First-principles data

With r²SCAN, we obtain for an In atom (bonded to 5 O; 3.06 Å from the defect) at an O vacancy holding two H (charge +2; as one H on metal and a hydroxyl; the missing O was bonded to 3 In; nearest metals In at 2.0 Å, In at 2.1 Å, In at 2.3 Å, Zn at 3.1 Å and In at 3.2 Å) in a-InGaZnO$_4$ (remark: not checked against measurements; a learned potential made the glass; without the cell's charged background, about 0.2 eV higher per unit of positive charge; with the core hole its sign may differ) an In 1s XPS binding energy shift (initial-state approximation) referenced to the mean of all In sites in the defect-free film of 0.25 eV and an In 1s binding energy shift in the initial-state approximation, relative to the same atom without the defect of 0.10 eV.